First-principles data

Task: estimate the PET-OMAD-S+D3(BJ) (machine-learned potential) result for BeZn2Te3 in P3m1.
Answer: volume per atom 25.1 Å³/atom